formula	system	functional	remark	(0/+) level's depth below the conduction band minimum [eV]	(0/+) level relative to the valence band maximum [eV]
single N-for-O substitution in a low-density model of amorphous InGaZnO4 at 5.24 g/cm³	at an O site originally bonded to Ga at 1.81 Å, Ga at 1.86 Å, Zn at 2.00 Å	DD-PBE0	a learned potential made the glass; not checked against measurements, and a related check on crystals missed; a single hole may be bound too weakly; one site in one model; includes a lasting rearrangement of the glass	2.16	1.68